{"compound": "interface model of monoclinic HfO₂(001) on a-SiO₂", "system": "Hf atom (bonded to 5 O at 1.94 to 2.35 Å; 1.9 Å from the defect's centre; 1.3 Å into the monoclinic HfO2 from the interface) at an O vacancy (charge -1; spin moment 1 μB; 2.5 Å into the monoclinic HfO2 from the interface) in a stack", "method": "r2SCAN ΔSCF on HSE06 geometries", "remark": "atoms' shifts narrowly missed their lab check; one small model of the interface; the mean of any spin-split line; the frozen core made Hf's shifts 21% too large in test molecules", "core-level Hf 4f binding-energy shift (relative to the mean line inside the monoclinic HfO2 without the defect) [eV]": -1.90}
{"compound": "α-cristobalite SiO₂(101) surface with 4.9 single silanol groups per nm²", "system": "band of the O-H stretch of weakly hydrogen-bonded OH bonded to Hf (one mode per cell) at the reacting site before the step O-Hf(C5H5)(OH)2* + H2O → O-Hf(OH)3* + CpH (earlier: HfCp(NMe2)3 binds at O-H and loses NMe2 as HNMe2, then H2O replaces the grafted group's NMe2 with OH, releasing HNMe2 (twice)), cell area 1.6 nm²", "method": "rev-vdW-DF2", "remark": "not checked against measurements", "infrared intensity (per cell, field normal to the surface) [km/mol]": 30}
{"compound": "Hf_Si close to the HfO₂–Si(001) interface", "system": "0.4 Å on the HfO₂ side of interface 2, the lower Si(001)/HfO₂ interface, site bonded to 2 O, 2 Si", "method": "HSE06", "remark": "one site in one model; includes a wider rearrangement of the stack; not converged with the cell's size; this method missed its lab check", "effective correlation energy U (charge +1) [eV]": 0.43}
{"compound": "NH₂/NH-terminated β-Si₃N₄(0001) with 6.0 NH₂ nm⁻² and 6.0 NH nm⁻²", "system": "O atom (in a molecule with no bond to the surface; bonded to C; accepting an H bond from N) of intact adsorbed tBuCOOH, at a coverage of 0.67/nm²", "method": "r2SCAN ΔSCF on r2SCAN+rVV10 geometries", "remark": "not checked against measurements", "core-level O 1s binding-energy shift (relative to O bonded to C in gaseous tBuCOOH) [eV]": -2.20, "initial-state part of the O 1s shift (relative to O bonded to C in gaseous tBuCOOH) [eV]": -1.04, "final-state (screening) part of the O 1s shift (relative to O bonded to C in gaseous tBuCOOH) [eV]": -1.16}